Simulation summary

ScTa2Ru (Immm), (010) surface, 4.5 Å film / r2SCAN+SOC / density of states within about 0.2 eV of the Fermi level 1.160 states/eV per atom
CaAgCuSi2 (I-4m2), (100) surface, 4.1 Å film / r2SCAN / mean distance to the nearest neighbour 2.489 Å / distance between the film's outermost nuclei 3.210 Å / shortest distance between two atoms 2.321 Å
MgPtGa3 (I4mm), (100) surface, 7.6 Å film / r2SCAN (remark: doubtful) / density of states within about 0.2 eV of the Fermi level 0.323 states/eV per atom
ordered Hf0.5Ti0.5N (11-20) (R-3m), film thickness 4.6 Å / optB88-vdW (remark: doubtful: it includes the strain energy of another functional's geometry) / surface energy 3.15 J/m2
Zr4CoAg (101) (P4/mcc), film thickness 6.2 Å / r2SCAN / surface energy 1.65 J/m2
LaPdSn2 (001) (Cmcm), film thickness 4.6 Å / optB88-vdW / density of states within about 0.2 eV of the Fermi level 0.932 states/eV per atom
TaWO4, (100) film, about 8 Å thick ({001} on the underlying tetragonal axes), with Nb for the outermost Ta / PBEsol (remark: doubtful: the cells may differ in a second way, such as a distortion that only some of them made, so their differences needn't come from the stated change) / work function 3.52 eV
HCuTlSeO5 (P21/m), Al substituting for Tl, 1 in 4 / BEEF-vdW (remark: not the ground state) / net spin moment of the cell 2 μB / largest spin moment on one atom 0.508 μB
Ga2Al2N3P (11-20) (R3m), film thickness 8.2 Å / PBEsol / electron affinity 3.98 eV
In3Ga5P2As6 (P1), neutral P vacancy (site 2 of 2), 32-atom supercell, referenced to the pure elements / r2SCAN / defect formation energy 2.92 eV
TiTaGe (P31m), neutral Ge vacancy (9-fold site), 27-site supercell / r2SCAN / mean outward shift of the defect site's first shell of neighbours -0.046 Å / largest shift of a host atom 0.306 Å
LaScC (Pmmn) / r2SCAN / density of states within about 0.2 eV of the Fermi level 0.857 states/eV per atom
LiNbIrAl (110) (F-43m), film thickness 4.3 Å / r2SCAN / work function 3.81 eV
triclinic BiNbO4, Si on the Bi site (6-fold site), 1/4 substitution / r2SCAN+rVV10 / net spin moment of the cell 1 μB / largest spin moment on one atom 0.149 μB
Ba2Cu6P3 (P-62m), La on the Ba site, 1/6 substitution / r2SCAN / density of states within about 0.4 eV of the Fermi level 0.232 states/eV per atom
CdAl2S3Se (P1), neutral Cd vacancy, 35-atom supercell, referenced to the pure elements / r2SCAN-L (remark: doubtful: it includes the strain energy of another functional's geometry) / defect formation energy 4.05 eV
Mg2ScPd3 (P4/mmm), neutral Pd vacancy (next to 4 Mg, 6 Pd and 4 Sc), 24-atom supercell, referenced to the pure elements / MS-B86bl (remark: doubtful: it includes the strain energy of another functional's geometry) / defect formation energy 2.03 eV
Co3PtPd (R3m) / PBEsol / lowest optical phonon at the zone centre (negative if imaginary) 65.53 cm⁻¹
Mn2ZnC (10-10) (P63/mmc), film thickness 12.2 Å / r2SCAN / net moment 1.39 μB/atom
Cd3Zn2S3Te2 (Cm), Al on the Cd site (site 2 of 3), 1/9 substitution / PET-OMat-S (machine-learned potential) / substitution energy 0.00 eV
Ni2MnGa (I4/mmm), (100) surface, 3.7 Å film / r2SCAN (remark: doubtful: it includes the strain energy of another functional's geometry) / surface energy 1.84 J/m2
TiHf8 (P6/mmm) / PET-OMAD-S (machine-learned potential) / shear modulus (Hill average) 42.16 GPa / Young's modulus (Hill average) 111.3 GPa / elastic constant C11 180.6 GPa / elastic constant C12 94.11 GPa / elastic constant C13 43.09 GPa / elastic constant C33 206.8 GPa
Hf2SnN4 (Cmcm) / PET-OMAD-S (machine-learned potential) / volume 12.0 Å³/atom
Hf4VC5 (R-3m), neutral C vacancy (site 1 of 3), 30-atom cell, from the pure elements / MACE-MPA-0 (machine-learned potential) / defect formation energy 1.30 eV
Ti2SbTe2 (R-3m), sheet, thickness of 2 layers / r2SCAN+D3(BJ) / mean distance to the nearest neighbour 2.765 Å / height between the outermost atoms 16.44 Å / mean spacing of the layers 9.807 Å
SrAuZnSi2 (I-4m2), (100) surface, 4.3 Å film / PBEsol / surface energy 1.01 J/m2
MgAl2O4 (I41/amd) / HLE17 / calculated widest gap near the Fermi level 6.504 eV / calculated gap between filled and empty levels 6.504 eV
SrIrCoO6 (11-20) (P312), film thickness 10.1 Å / LDA / net moment 0.11 μB/atom
Ta4SnC2As (11-20) (P-6m2), film thickness 4.9 Å / r2SCAN / surface energy 2.18 J/m2
CsCl-type VRu, Sb on the Ru site, 1/16 substitution / optB88-vdW / density of states within about 0.4 eV of the Fermi level 1.436 states/eV per atom
InAuCuBi (P3m1), neutral In on the Bi site, 36-site supercell / vdW-DF3-opt1 / density of states within about 0.4 eV of the Fermi level 0.379 states/eV per atom
MgCuAs (P3m1) / PBEsol / elastic constant C33 92.70 GPa / elastic constant C44 7.03 GPa / Poisson's ratio (Hill average) 0.345